First-principles data

BEEF-vdW gives the point defect Bi(Se) (site 2 of 3) in Pb5Mg2S4Se3 (space group Cm, #8) (1 out of 9) (remark: doubtful: it includes the strain energy of another functional's geometry) a substitution energy E_sub of 2.76 eV.

DFT (r2SCAN) gives the point defect Sb(Te) (site 5 of 5) in Zn3Be3SeTe5 (space group P3m1, #156) (1 out of 15) an a-axis length of 4.081 angstrom, a cell length c of 20.42 angstrom, a ⟨dNN⟩ (dopant site, 4-fold coordination) of 2.551 angstrom and a relative change in mean atomic volume of -0.419 %.

DFT (r2SCAN) predicts that the (11-20) NiRu2Mo3 surface (space group P-6m2, #187) (8.2 Å thick film) has a workfunction of 4.11 eV.

PBEsol+D3(BJ) gives the point defect Cu(Te)^0 in ZnCu2SiSe3Te (space group Cm, #8) (relative to the pure elements, supercell of 32 atoms) (remark: doubtful: it includes the strain energy of another functional's geometry) a defect formation enthalpy ΔHf of 3.05 eV.

hybrid DFT (HSE06) gives the (11-20) HgCdS2 surface (space group P3m1, #156) (6.2 Å thick film) (remark: doubtful: it includes the strain energy of another functional's geometry) a surface energy of 0.29 J/m².

r2SCAN+rVV10 gives calcium metagermanate wollastonite a formation energy from the elements of -2.57 eV per atom. Experiment gives it a formation enthalpy of -1285.3 kJ/mol (triclinic, 298 K).

HSEsol predicts that As substituting for Se (site 3 of 4) in NbWS2Se2 (space group P3m1) (1 in 16) (remark: doubtful: the cells may differ in a second way, such as a distortion that only some of them made, so their differences needn't come from the stated change) has an average DOS within approximately ±0.4 eV of the Fermi level of 0.297 states/eV per atom.

DFT (LDA) gives the (101) surface of TiCuGeSi (space group P4/nmm) (10.0 Å film) an average DOS within approximately ±0.2 eV of the Fermi level of 0.658 states/eV per atom.

MACE-MPA-0 (machine-learned potential) predicts that a neutral Ti vacancy in Sr2TiAlO6 (space group Fm-3m) (40-atom cell, from the pure elements) has a defect formation enthalpy ΔHf of 13.83 eV.

rVV10 predicts that an isolated sheet of SnGeSSe3 (space group P2_1/m, #11) (2 layers thick) has an E_vac − E_VBM of 5.96 eV.

r2SCAN+SOC predicts that the (110) surface of IrRh3 (space group Pmmm) (4.4 Å film) has a calculated E_gap of 0.00 eV.

r2SCAN+D3(BJ)-ATM predicts that the point defect N(O) (4-fold site) in BiCuCaBaO5 (space group P4mm, #99) (1 out of 20) has an average DOS within approximately ±0.4 eV of the Fermi level of 0.152 states/eV per atom and a spin polarization P close to the Fermi level of -12.73 %.

rSCAN predicts that the (110) IrBaCsH6 surface (space group F-43m, #216) (8.8 Å thick film) has a conduction band minimum below the vacuum level of 1.50 eV.

DFT (LDA) gives ScTaRuFe (space group F-43m) (remark: doubtful) an average Fermi velocity of 2.816 10⁵ m/s.

DFT (LDA) gives the (010) CaAs2 surface (space group Pnma, #62) (7.6 Å thick film) a calculated minimum direct band gap of 0.778 eV.

hybrid DFT (HSE06) gives ZnIr3Sc2 (space group P-3m1, #164) an average DOS within approximately ±0.2 eV of the Fermi level of 0.259 states/eV per atom.

MS-B86bl gives the (0001) surface of WNi3 (space group P63/mmc) (8.4 Å film) an average DOS within approximately ±0.2 eV of the Fermi level of 0.726 states/eV per atom.

vdW-DF2 gives La2Rh2Pd (space group Immm) a calculated E_gap of 0.00 eV.

PET-MAD-S 1.6 (machine-learned potential) gives Sn5As4P (space group I4/mmm, #139) a GH of 36.55 GPa, a VRH-averaged elastic modulus E of 93.10 GPa, an elastic constant C11 of 114.6 GPa, an elastic constant C12 of 57.60 GPa, an elastic constant C13 of 33.01 GPa and an elastic constant C33 of 140.4 GPa.

rVV10 predicts that a sheet of ZrPtSe4 (space group C2/m) (1 layer) has an E_vac − E_VBM of 5.40 eV.

DFT (r2SCAN) predicts that SrS3 (space group Aea2) has a volume per atom of 25.2 A^3/atom.

HISS gives the (11-20) surface of Ni2AgIn2 (space group P-3m1) (8.6 Å film) (remark: doubtful) an average DOS within approximately ±0.2 eV of the Fermi level of 0.415 states/eV per atom.

DFT (r2SCAN) predicts that the point defect Hg(Ag) (site 2 of 2) in Ag5LaF8 (space group I-4m2, #119) (with 10% mercury) has a ⟨dNN⟩ (dopant site, 4-fold coordination) of 2.541 angstrom and a relative change in mean atomic volume of -0.662 %.

DFT-PBEsol gives the (311) fcc nickel surface (11.5 Å thick film) a workfunction of 4.81 eV. Experimentally, Ni (Fm-3m) has a work function of 5.03 eV (Richardson plot, bulk metal, thermionic emission).